Calculated properties

Q: What does r²SCANh give for ZnSe (zinc monoselenide)?
A: The calculated band-gap energy is 2.55 eV.
Experimentally, ZnSe (F-43m) has a band gap of 2.58 eV (sphalerite, at Γ).